[r2SCAN] ZrB (space group Pnma), rich: B: surface energy of the lowest termination of the easiest face at the B-rich limit = 1.67 J/m², work function of the lowest termination of the easiest face at the B-rich limit = 3.63 eV
[r2SCAN] hP12-WB2 (space group P6_3/mmc): surface energy of the lowest termination of the easiest face at the B-rich limit = 2.42 J/m², work function of the lowest termination of the easiest face at the B-rich limit = 4.70 eV
[r2SCAN] MgB (space group R-3m): surface energy of the lowest termination of the easiest face at the B-rich limit = 0.74 J/m², work function of the lowest termination of the easiest face at the B-rich limit = 3.95 eV
[r2SCAN] Rh7B3 (space group P63mc): surface energy of the lowest termination of the easiest face at the B-rich limit = 2.18 J/m², work function of the lowest termination of the easiest face at the B-rich limit = 4.77 eV
[r2SCAN] Ta2B (space group I4/m): surface energy of the lowest termination of the easiest face at the B-rich limit = 2.82 J/m², work function of the lowest termination of the easiest face at the B-rich limit = 4.93 eV
[r2SCAN] V5B6 (space group Cmmm): surface energy of the lowest termination of the easiest face at the B-rich limit = 3.21 J/m², work function of the lowest termination of the easiest face at the B-rich limit = 4.67 eV
[PBEsol] tetragonal CrB (space group I4_1/amd), rich: B: surface energy of the lowest termination of the easiest face at the B-rich limit = 3.20 J/m², work function of the lowest termination of the easiest face at the B-rich limit = 5.13 eV